orthorhombic LaBiO₃ in Pnma, orthorhombic by HSE06 → theoretical minimum direct energy gap 3.850 eV
(010)-oriented monoclinic GaAl₄P₂Sb₃ surface in Cm, monoclinic, t_film = 4.2 Å by HSE03 → theoretical minimum direct energy gap 2.163 eV
rhombohedral TeSe₂ in R-3m, rhombohedral, nanosheet, 1-layer-thick film by HSE06+D3 → theoretical minimum direct energy gap 1.510 eV
(11-20)-oriented trigonal RbLiPdF₆ surface in P312, trigonal, t_film = 5.2 Å by HSE06 → theoretical minimum direct energy gap 2.175 eV
monoclinic Ge₃S₂I₂ in C2/m, monoclinic, nanosheet, 1-layer-thick film by HISS+SOC → theoretical minimum direct energy gap 1.946 eV
BaNiO2, (100) film, about 14 Å thick by HSE06 → theoretical minimum direct energy gap 1.550 eV
Cd3ZnSTe3 in R3m by HSE06 → theoretical minimum direct energy gap 1.137 eV
(010)-oriented monoclinic LaY₃S₆ surface in P2₁/m, monoclinic, t_film = 7.9 Å by HSE06 → theoretical minimum direct energy gap 2.953 eV